First-principles data

Within r2SCAN meta-GGA, the (131) surface of Ti6C5 [C2/m] is found to have an E_surf of 1.99 J m-2. K2NaVOF5 [I4mm] was studied in r2SCAN+U, where its G equals 30 GPa and its elastic modulus (E) equals 76 GPa. ordered ZnSe0.75S0.25 [I-42m] was studied in r2SCAN meta-GGA, where its ρ equals 5.03 g/cm³, its energy above the convex hull of competing phases equals 5 meV per atom and its cohesion energy equals 2.93 eV/atom. Within r2SCAN meta-GGA, intermetallic Sc6Ni2Ru [I4/mcm] is found to have an incompressibility of 91 GPa. Within r2SCAN+rVV10, Rb6Au2Se [Immm] is found to have an E_f of -0.48 eV/atom. A (11-23) slab of B2CTh [R-3m] was studied in r2SCAN meta-GGA, where its E_surf equals 1.76 J m-2. Within r2SCAN meta-GGA, Y2GaGe2 [Immm] is found to have a ρ of 6.06 g/cm³, an energy above the convex hull of competing phases of 37 meV per atom, a cohesion energy of 4.57 eV/atom and a density of states at the Fermi level of 0.44 per eV per atom. Ba2SrTeO6 [R-3] was studied in HSE06 hybrid DFT, where its calculated Eg^dir equals 5.41 eV. Within r2SCAN+U, KMo2O14P4 [P-1] is found to have a total magnetic moment per atom of 0.00 Bohr magnetons per atom. Within DFT (PBEsol), intermetallic TiBe [Pm-3m] is found to have a ρ of 3.85 g/cm³, an energy above the convex hull of competing phases of -1 meV per atom and a density of states at the Fermi level of 0.22 per eV per atom. Within HSE06 hybrid DFT, the lanthanum iodide LaI4 [P-1] is found to have a calculated E_gap of 2.16 eV. Within r2SCAN meta-GGA, a (10-11) slab of strontium magnesium antimonide SrMg2Sb2 [P-3m1] is found to have an ionization potential of 4.01 eV.